Computed values

bare W(110), reaction [C2H6N]* + AlMe3 → Me* + [C2H6N]AlMe2 (AlMe3 = trimethylaluminium) at a full inhibitor layer of bis(dimethylamino)dimethylsilane (bound by SiMe2(NMe2)2 → SiC4H12N* + C2H6N*; 1.3 per nm²), 1.48 nm² cell, gas at 10 Pa / transition-state theory on optB88-vdW//r2SCAN+rVV10 (remark: not checked against measurements; from a constrained structure, not a true saddle; the top may be a constrained point on the way into the layer; with estimated vibrations) / Arrhenius activation energy at 250 °C, relative to the adsorbed state 0.40 eV / log10 of the forward rate constant from the adsorbed state (s⁻¹) at 250 °C 5.9 / log10 of the reaction probability per impingement at T = 250 °C -5.5
clean Ru(0001) surface, reaction TiBr4 → TiBr3* + Br* at a full inhibitor layer of (dimethylamino)trimethylsilane (bound by SiMe3(NMe2) → SiC5H14N* + ½ H2; 1.9 per nm²), cell footprint 1.57 nm² / r2SCAN+rVV10 (remark: not checked against measurements; the inhibitors move aside, over an unknown barrier) / reaction energy to the adsorbed products, relative to the separated reactants -2.81 eV
NH/TiN(111) (1 ML, adsorbed at the next-layer N sites), reaction MoF6 → MoF5* + F*, cell footprint 0.93 nm² / r2SCAN+rVV10 (remark: not checked against measurements) / E(adsorbed products) − E(separated reactants), with the surface annealed -1.87 eV
clean Ir(111) surface, reaction Ru(EtCp)2 → Ru(EtCp)* + EtCp* (Ru(EtCp)2 = bis(ethylcyclopentadienyl)ruthenium), at a gas pressure of 10 Pa, in a 1.02 nm² simulation cell / transition-state theory on r2SCAN+rVV10 (remark: this method missed its lab check on sticking probabilities; a higher saddle may lie on the way; crowded by its periodic images) / lg(k_rev/s⁻¹), T = 250 °C 3.2 / log10 of the reaction probability per impingement at T = 250 °C 0.0
HfO2(-111) (monoclinic, hydroxylated, terminal OH 2.3/nm², bridging OH 2.3/nm²), MoO2Cl2 adsorbed on a full inhibitor layer of butanethiol (bound by BuSH + OH* → C4H9S* + H2O; 3.8 per nm²), less one molecule per cell,, cell footprint 1.31 nm² / transition-state theory on r2SCAN+rVV10 (remark: not checked against measurements; with estimated vibrations) / Arrhenius activation energy for molecular desorption (400 °C) 1.82 eV / log10 of the pre-exponential factor for molecular desorption in s⁻¹ at 400 °C 17.1 / log10 k_des (k_des in s⁻¹) for desorption of the intact molecule at 250 °C -0.5 / log10 k_des (k_des in s⁻¹) for desorption of the intact molecule at 400 °C 3.4 / log10 k_des (k_des in s⁻¹) for desorption of the intact molecule at 550 °C 5.9
hydroxylated α-cristobalite SiO2(101) (4.9 single silanols/nm²), reaction O-H* + RuCp2 → O-Ru(C5H5)* + CpH (RuCp2 = bis(cyclopentadienyl)ruthenium), at a gas pressure of 10 Pa, in a 1.63 nm² simulation cell / transition-state theory on optB88-vdW//r2SCAN+rVV10 (remark: not checked against measurements) / activation energy from the local Arrhenius slope for gaseous product desorption at 250 °C 1.67 eV / log10(k_des/s⁻¹) of the gaseous product at 250 °C 2.6
(2×1) oxygen-covered Mo(110) surface (½ ML in threefold sites), reaction MoCl5 → MoCl4* + Cl* at a full inhibitor layer of butanethiol (bound by BuSH → C4H9S* + ½ H2; 5.0 per nm²), less one molecule per cell,, at a gas pressure of 10 Pa, in a 1.82 nm² simulation cell / transition-state theory on r2SCAN+rVV10 (remark: not checked against measurements; a product has no bond to the surface, and might desorb; an unconfirmed saddle; each molecule is taken to wait as the bound ion; the adsorbed precursor is ionized, so this holds only at about one per cell; the product can fall back, so it assumes a further step that takes 1 s; the reference layer relaxed to a lower form; with estimated vibrations) / common logarithm of the net per-site reaction rate in s⁻¹ at 250 °C, competition from other reactions ignored -0.1 / common logarithm of the net per-site reaction rate in s⁻¹ at 400 °C, competition from other reactions ignored -1.6 / common logarithm of the net per-site reaction rate in s⁻¹ at 550 °C, competition from other reactions ignored -3.8
clean C54-TiSi2(001), reaction C2H3O2* + H2O → AcOH + OH* at a full inhibitor layer of acetic acid (bound by AcOH → C2H3O2* + H*; 3.2 per nm²), at a gas pressure of 10 Pa, in a 1.57 nm² simulation cell / transition-state theory on optB88-vdW//r2SCAN+rVV10 (remark: r2SCAN+rVV10 missed its lab check on layers' densities and losses; the slab has a lower form) / lg(k_rev/s⁻¹), T = 250 °C 11.9 / activation energy from the local Arrhenius slope for gaseous product desorption at 250 °C 1.33 eV / log10(k_des/s⁻¹) of the gaseous product at 250 °C 4.6 / log10 of the reaction probability per impingement at T = 250 °C -9.7
distorted cubic TaN(100), bare, reaction RuCpEt(CO)2 → RuC9H10O2* (in which its C bonds to the surface's N; RuCpEt(CO)2 = dicarbonyl(cyclopentadienyl)(ethyl)ruthenium), cell footprint 1.54 nm² / r2SCAN+rVV10 (remark: not checked against measurements; a structure isn't fully relaxed; the ideal slab's distortion is peculiar to this cell) / E(adsorbed products) − E(separated reactants), with the surface annealed -2.90 eV
Si(100)-(2×1):H with one H per dimer atom, H2O adsorbed on a full inhibitor layer of butylphosphonic acid (bound by BuPO3H2 + H* → PC4H10O3* + H2; 5.1 per nm²), cell footprint 1.18 nm² / r2SCAN+rVV10 (remark: this method missed its lab check on layers' densities and losses) / ΔE_ads for the molecularly adsorbed state (negative = stable) -0.43 eV
amorphous Ta2O5 with 4.7 OH per nm², reaction C2H5O* + H2 → EtOH + H* at a full inhibitor layer of ethanol (bound by EtOH + OH* → C2H5O* + H2O; 4.7 per nm²), 1.27 nm² cell, gas at 10 Pa / transition-state theory on r2SCAN+rVV10 (remark: this method missed its lab check on layers' densities and losses; a higher saddle may lie on the way; an unconfirmed saddle; one patch of a glass that a learned potential made; the loss may only thin the layer; the slab has a lower form; with estimated vibrations) / common logarithm of the net per-site reaction rate in s⁻¹ at 150 °C, competition from other reactions ignored -16.5 / common logarithm of the net per-site reaction rate in s⁻¹ at 250 °C, competition from other reactions ignored -12.0 / common logarithm of the net per-site reaction rate in s⁻¹ at 350 °C, competition from other reactions ignored -9.0 / common logarithm of the net per-site reaction rate in s⁻¹ at 450 °C, competition from other reactions ignored -6.9
Si3N4 (amorphous, 4.3 F and 4.3 NH per nm² of surface), reaction Ru(dmbd)(CO)3 → RuC9H10O3* (in which the surface's Si-N bond parts; Ru(dmbd)(CO)3 = tricarbonyl(2,3-dimethylbutadiene)ruthenium), at a gas pressure of 10 Pa, in a 1.16 nm² simulation cell / transition-state theory on ωB97M-V//r2SCAN+rVV10 (remark: r2SCAN+rVV10 missed its lab check on sticking probabilities; its edge-sharing tetrahedra may be unusually reactive; one patch of a glass that a learned potential made; the slab has a lower form; with estimated vibrations) / log10 of the forward rate constant from the adsorbed state (s⁻¹) at 250 °C -10.7